Calculated properties

When the reaction Ru(acac)2(CO)2 → Ru(acac)2(CO)* + CO (Ru(acac)2(CO)2 = bis(acetylacetonato)dicarbonylruthenium) at a full inhibitor layer of (dimethylamino)trimethylsilane (bound by SiMe3(NMe2) + H* → SiC3H9* + C2H7N; 2.8 per nm²), less one molecule per cell, on amorphous SiO₂ surface with an OH density of 4.1 nm⁻² (1.45 nm² cell, gas at 10 Pa) is calculated with transition-state theory on HSE06-D3(BJ)//r²SCAN+rVV10 (remark: not checked against measurements; an unconfirmed saddle; crowded by its periodic images; one patch of a glass that a learned potential made; the slab has a lower form; with estimated vibrations), the log10 of the net rate per site in s⁻¹, ignoring competing reactions (150 °C) is -18.3, the log10 of the net rate per site in s⁻¹, ignoring competing reactions (250 °C) is -15.5 and the log10 of the net rate per site in s⁻¹, ignoring competing reactions (350 °C) is -13.6. We ran PBEsol on HSE06 geometries on the point defect Taᵢ in Si-I (charge 0, spin 1/2, about C3v symmetry, nucleus: Si with 4 Si at 2.32 to 2.35 Å, 4.84 Å from the atom with the most spin) (remark: sensitive to the k-mesh) and found that its net spin on the atom (in its Voronoi cell) is 0.027 electrons. When the (201) twin boundary in MnP-type NiSi is calculated with DFT-r2SCAN (remark: not checked against measurements), the grain boundary energy is 0.798 J/m² and the excess volume per area is 0.06 Å. We ran transition-state theory on optB88-vdW//r²SCAN+rVV10 on the reaction Si2Cl6 → Si(SiCl3)Cl2* + Cl* at a full inhibitor layer of aniline (bound by aniline → C6H6N* + ½ H2; 2.0 per nm²), less one molecule per cell, on bare W(110) (1.48 nm² cell, gas at 10 Pa) (remark: not checked against measurements; an upper limit; with estimated vibrations) and found that its log10 of the reaction probability per collision (400 °C) is 0.0. We ran PBEsol on r²SCAN geometries on Te on Ag's site at the top of the slip by 1/6[11-2] on (111) in Ag in Fm-3m (remark: not checked against measurements) and found that its segregation energy (on the site nearest the fault plane, negative if bound) is -0.134 eV. We ran r²SCAN on HSE06 geometries on As on Ga's site in zinc-blende GaAs in F-43m (charge +1, spin 1/2, about Td symmetry, nucleus: As with 4 Ga at 2.45 to 2.46 Å, 3.94 Å from the atom with the most spin, mean of 12 alike) (remark: the isotropic part lacks core polarization; in a test radical the isotropic part was over 25% off the all-electron value) and found that its isotropic ⁷⁵As hyperfine coupling a is 21.7 MHz and its axial ⁷⁵As hyperfine coupling b (A∥ = a + 2b) is 3.21 MHz. We ran PBEsol at r²SCAN's lattice on Hᵢ-Si_{Hf} in zircon-type HfSiO₄ (charge +1, C1 symmetry, local vibrational mode: the 2nd highest of 3, a bend or wag of H across its bond to O) and found that its harmonic wavenumber is 1243 cm-1. We ran harmonic transition-state theory on r²SCAN+rVV10//rev-vdW-DF2 on Zn(C₂H₅)₂* → Zn(C₂H₅)* + C₂H₅* on Ru(0001) (remark: the same calculation in rev-vdW-DF2 missed its lab check on barriers; it probably has a faster way to split; no saddle was found on the path; a reactant or product has no intact minimum) and found that its log10 of the backward rate constant in s⁻¹ (300 °C, per site at unit coverages) is 3.4.